Computed values

Q: What does r2SCAN+U give for Cr₂SbO₆ in P4₂/mnm, #136?
A: The altermagnetic (AM) stabilisation energy ΔE = min(E_non-AM) − min(EAM) is -84.9 meV per magnetic atom.